orthorhombic VCr5 (010) surface (Cmmm, orthorhombic), 12.0 Å thick film | r2SCAN+rVV10 (remark: doubtful: it includes the strain energy of another functional's geometry) | surface energy per unit area: 3.81 J/m2